HSE predicts that a Si vacancy near the interface of SiO2 on 4H-SiC(1-100) (1.1 Å into the 4H-SiC from interface 2, at a site bonded to 3 C + 1 O) (remark: one site in one model; the defect moves or rebonds away from this site; includes a wider rearrangement of the stack; its rebonding leaves an atom further out short of a bond; a broken-symmetry spin state; this method missed its lab check) has a defect level (0/-2) above E_V of 4H-SiC of 2.40 eV, a 0/-2 defect level measured down from the conduction-band bottom of 4H-SiC of 0.73 eV, a (0/-2) charge transition level above the VBM of amorphous SiO2 of 4.90 eV and a trap depth below the conduction band of amorphous SiO2, 0/-2 transition of 2.57 eV.
HSE predicts that an O vacancy with added H near the interface of Al2O3 on 4H-SiC(0001) (0.8 Å into the amorphous Al2O3 from interface 1, the Si face, (0001), of 4H-SiC against Al2O3) (remark: one site in one model; the glass itself may hold the carrier; includes a wider rearrangement of the stack; this method missed its lab check) has a defect level (+1/-1) above E_V of 4H-SiC of 2.82 eV.